[RPBE] C diffusion along the Σ11 (332)[1-10] symmetric tilt grain boundary in fcc Cu (remark: the same calculation in r2SCAN missed its lab check): segregation energy relative to the most stable site in bulk Cu (negative = favourable) = -0.64 eV